{"compound": "pyridine adsorbed on bare NiSi(010), in the setting Pnma, whose b is the shortest axis", "system": "adsorbed without dissociation, 0.89/nm²", "method": "r2SCAN+rVV10", "remark": "the thin slab distorts; the surface is metastable, as it has a lower form", "shortest C-Ni bond length between adsorbate and surface [angstrom]": 2.10, "shortest C-Si bond length between adsorbate and surface [angstrom]": 2.04, "shortest N-Si bond length between adsorbate and surface [angstrom]": 1.83, "largest adsorption-induced change in C-N bond length [angstrom]": 0.156, "largest change in carbon-carbon bond length on adsorption [angstrom]": 0.108, "largest adsorption-induced change in C-H bond length [angstrom]": 0.013}
{"compound": "aqueous cleavage of the Si-C bond of Si(OH)3-CH=CH2 (a cluster model of a low-k film, as made or after a plasma) by HF2⁻", "system": "3 extra explicit H2O, [etchant] = 1 M, associative pathway", "method": "DLPNO-CCSD(T)/CBS//B3LYP-D4 plus ωB97M-V/SMD solvation", "remark": "this method missed its lab check; the change with temperature is unreliable", "log10 of the pseudo-first-order Eyring rate constant per bond in s⁻¹ at 80 °C and 1 mol/L etchant": -7.0}
{"compound": "SiMe4 adsorbed on fluorinated monoclinic HfO2(001), with 7.6 bridging F per nm²", "system": "adsorbed without dissociation, 0.95/nm²", "method": "r2SCAN+rVV10", "remark": "one of several forms of this termination; the surface is metastable, as it has a lower form", "surface preparation energy (distortion to the adsorption geometry) [eV]": 0.13, "energy cost of distorting the adsorbate from its free geometry to its adsorbed geometry [eV]": 0.07, "interaction energy of adsorbate and substrate frozen in their adsorbed geometries [eV]": -0.82, "dispersion component of the adsorption energy from the nonlocal correlation functional [eV]": -0.34}
{"compound": "bimolecular gas-phase abstraction step SiCl3 + MoOF4 → SiCl3F + MoOF3", "method": "PBE0-D3(BJ)//ωB97X-D3(BJ)", "remark": "the same calculation in ωB97M-V missed its lab check on activation energies; part of the path wasn't followed, so the barrier may be higher", "transition-state enthalpy at 298 K (relative to the separated reactants, doublet path) [kJ/mol]": -15.4}
{"compound": "hydroxylated bixbyite-phase In2O3(111) with 3.4 × 10¹⁴ bridging OH per cm²", "system": "band of the O-H stretch of OH bonded to two In (one mode per cell) at the reacting site before the step O-H* + SiMe3(NMe2) → O-SiMe3* + HNMe2, in-plane cell area of 1.8 nm²", "method": "r2SCAN+rVV10", "remark": "not checked against measurements", "out-of-plane IR intensity per cell [km/mol]": 11}
{"compound": "antipolar orthorhombic (Pbca) Hf0.5Zr0.5O2 doped with 12.5 cat.% Al, charge-compensated by oxygen vacancies on 3.12% of the O sites", "system": "fully relaxed, single Hf14Zr14Al4O62 SQS", "method": "r2SCAN+rVV10", "ECN(Al)": 5.2, "average bond length of Al [angstrom]": 1.932, "ECN(Hf)": 6.5, "average bond length of Hf [angstrom]": 2.114, "ECN(Zr)": 6.7, "average bond length of Zr [angstrom]": 2.141}
{"compound": "pristine (0001) facet of α-phase Al2O3", "system": "C atom (in C5H5; bonded to H and 2 C, and to Al of the surface) of reacted ZrCp(NMe2)3 (split into C6H18N3Zr (on Al and O) and C5H5 (on Al)), at a coverage of 0.73/nm²", "method": "HSE06 ΔSCF on r2SCAN+rVV10 geometries", "remark": "its lab check passed, but had no case like this; other products may be lower", "C 1s binding energy (referenced to the vacuum level of the adsorbate-free surface, calibrated to one measured line) [eV]": 288.24}
{"compound": "Ruddlesden-Popper form of Ba2TiO4", "system": "(001) film at +2% biaxial strain, space group Cmcm, the ideal Ruddlesden-Popper cell's axes a ≤ b, single domain at 0 K and fixed strain", "method": "r2SCAN+rVV10 with PBEsol's Born charges and ε∞", "remark": "this method missed its lab check", "smallest principal static dielectric constant εs,min": 18.2, "intermediate principal static dielectric constant": 27.7, "largest principal static dielectric constant": 45.2}
{"compound": "gas-phase ion-pair formation e⁻ + AlCl2(NEt2) → AlCl2⁻ + NEt2⁺ (rearranged) + e⁻", "method": "PBE0-D3(BJ)//ωB97X-D3(BJ)", "remark": "not checked against measurements", "thermodynamic threshold energy at 0 K [eV]": 6.68}
{"compound": "bare tungsten(110)", "system": "reaction [C5H7O2]* + HfCp2Cl2 → Cl* + [C5H7O2]Hf(C5H5)2Cl* (HfCp2Cl2 = dichlorobis(cyclopentadienyl)hafnium) at a full inhibitor layer of acetylacetone (enol) (bound by Hacac → C5H7O2* + ½ H2; 2.7 per nm²), in-plane cell area 1.48 nm², pressure of the gas 10 Pa", "method": "transition-state theory on optB88-vdW//r2SCAN+rVV10", "remark": "not checked against measurements; an unconfirmed saddle; with estimated vibrations", "log10 of the surface reaction rate constant relative to the adsorbed state, k in s⁻¹, T = 250 °C": -7.5}
{"compound": "RuH(PF2)2(PF3)2(ads) on Ru(0001)", "method": "RPBE//rev-vdW-DF2", "remark": "the same calculation in rev-vdW-DF2 missed its lab check; a bond is so stretched that an adsorbate may be little more than its pieces; some starts fell apart, so it may be short-lived", "ΔEf [Ru(s), HF(g), PH3(g), H2(g) reference] [eV]": -7.26}
{"compound": "interstitial O in amorphous In-Ga-Zn oxide (In:Ga:Zn = 3:1:2)", "system": "at a site where it rests at charge 0 as a peroxide ion, with O bonded to In at 2.12 Å, In at 2.20 Å, and O bonded to Zn at 2.03 Å, In at 2.19 Å, In at 2.27 Å", "method": "HISS", "remark": "a learned potential made the glass; not checked against measurements, and a related check on crystals missed; a single hole may be bound too weakly; one site in one model", "effective correlation energy U_eff [eV]": -0.31}
{"compound": "gas-phase EI fragmentation MgH(OH) + e⁻ → [Mg(OH)]⁺ + H + 2e⁻", "method": "B2GP-PLYP-D3(BJ)//ωB97X-D3(BJ)", "remark": "not checked against measurements", "thermodynamic threshold energy at 0 K [eV]": 10.32}
{"compound": "o-ZrO2 (Pca2₁, polar)", "system": "film orientation (001), biaxial strain ε = -1%", "method": "HSE06 on r2SCAN+rVV10 geometries", "remark": "not checked against measurements", "calculated bandgap [eV]": 5.5}
{"compound": "gallium(III) nitride", "system": "Ga antisite on the N site, total magnetic moment 2 μB for q = 0 and 1 μB for q = -1", "method": "DD-r2SCAN", "remark": "such values missed their lab check", "vertical transition energy for radiative electron capture, initial charge state 0 [eV]": 0.27, "vertical defect-to-conduction-band transition energy, initial charge -1 [eV]": 1.36, "Eem for hole capture at q = -1 (vertical, if radiative) [eV]": 2.33, "vertical optical ionization energy, hole to the valence band, initial charge state 0 [eV]": 3.42}
{"compound": "intermediate in the gas-phase formation of CuH and AlH2Cl from CuCl and AlH3 via ligand exchange", "system": "off-pathway species, S = 0, with both reactant-side and product-side bonds", "method": "PBE0-D3(BJ)//ωB97X-D3(BJ)", "remark": "not checked against measurements", "H(298 K) − ΣH(free reactants, 298 K) [kJ mol⁻¹]": -186.2}
{"compound": "W(110)/a-HfO2/W(110) stack with 6.2 extra O atoms per nm²", "system": "mean line of the regular O atoms 3 to 5.5 Å from the metal in the amorphous HfO2 in a stack", "method": "PBEsol ΔSCF on r2SCAN geometries", "remark": "one small model of the interface; the stack has a lower, rebuilt form; the oxide's binding energies are probably too high", "BE(O 1s) from the Fermi level after calibration against a single measured line [eV]": 531.28}
{"compound": "interstitial H in amorphous In-Ga-Zn-O with an In:Ga:Zn atomic ratio of 1:3:2", "system": "168-atom supercell, sample 2", "method": "HISS + transition-state theory with r2SCAN prefactors", "remark": "a learned potential made the glass; the activation energy is too high, to judge by measurements", "activation energy for defect diffusion (charge +1, 100–400 °C) [eV]": 1.40, "log10 D0 (cm²/s), q = +1, 100–400 °C": -0.7}
{"compound": "InGaZnO4 (R3m) containing 3.1×10²¹ cm⁻³ of Zr_In defects (25% of In sites)", "system": "Ga and Zn ordered into separate layers, periodic impurities in the neutral charge state, lattice vectors from r2SCAN before doping, SOC off", "method": "r²SCAN", "remark": "not checked against measurements", "mean energy Ed − Ev of the Zr-derived d level within the conduction band [eV]": 4.74, "lower edge of the resonant Zr d level in the CB with respect to the VBM [eV]": 4.11, "Zr d-level top in the CB (relative to VBM) [eV]": 5.70, "Zr d-level occupancy (level in the CB) [%]": 0.0, "fraction of the conduction-band Zr d level localized on Zr [%]": 59}
{"compound": "gas-phase dissociation SiMe2(nBu) → SiMe2 + nBu", "method": "ωB97M-V//ωB97X-D3(BJ)", "remark": "not checked against measurements", "BDE(0 K) [eV]": 2.42}
{"compound": "otherwise H-terminated Si(001)-(2×1) with rebonded SB steps", "system": "reaction GeCl2(g) → GeCl2* (addition to dangling bonds; the Ge atom bridges the two sites) at the two atoms of the upper terrace's last dimer (bare Si and bare Si), A = 4.73 nm² per surface cell", "method": "RPBE//r2SCAN+rVV10", "remark": "not checked against measurements; one of the step's bonds has already formed", "E_ads of the unreacted molecule (negative = bound) [eV]": -0.57}
{"compound": "reaction Co(EtCp)* + H* → Co* + EtCpH* on Al/Co-terminated CoAl(110)", "system": "EtCpH: 1-ethylcyclopentadiene", "method": "rev-vdW-DF2", "remark": "this method missed its lab check; the saddle is only one stage's, and another may be higher; DFT didn't follow the whole path", "Ea relative to separately adsorbed reactants [eV]": 2.01}
{"compound": "reaction Al(dmap)(CH3)2* → Al(CH3)2* + dmap* on Al/Ni-terminated NiAl(110)", "system": "dmap: 1-dimethylamino-2-propoxide", "method": "rev-vdW-DF2", "remark": "this method missed its lab check; DFT didn't follow the whole path", "ETS − EIS, with the adsorbed reactant as initial state [eV]": 1.29, "transition-state energy referenced to the vapor-phase reactant [eV]": -0.14}
{"compound": "(111) face of bare nickel", "system": "ordered monolayer of the thiol C4H10S (R-SH → RS* + ½ H2, R = butyl), 2-molecule cell, 5.5 molecules/nm²", "method": "optB88-vdW on rev-vdW-DF2 geometries", "remark": "not checked against measurements; noisy by about 0.05 eV", "bare-substrate work function [eV]": 5.38}